Computed values

rhombohedral Sn2MoTe6 in R-3 by DFT-r2SCAN => density of states within about 0.2 eV of the Fermi energy 0.575 states/eV per atom
B2 AuLu, -3% (111) biaxial strain, out-of-plane dimension fixed by revPBE+D3(BJ)+SOC => density of states within about 0.2 eV of the Fermi energy 0.484 states/eV per atom, average vF 6.821 10⁵ m/s